First-principles data

* MnCdNF in P-6m2, at 5 GPa: DFT (PBEsol) (remark: doubtful) density of states within about 0.2 eV of the Fermi energy 0.066 states/eV per atom, spin polarization near E$_F$ 47.03 %